First-principles data

[HSE06 hybrid DFT] Ag₂MgGeTe₄(100) surface [I-42m], film thickness 15.8 Å: calculated band-gap energy = 0.79 eV
[LAK] NiCsC₂N₂Br [I4/mmm]: calculated band-gap energy = 1.82 eV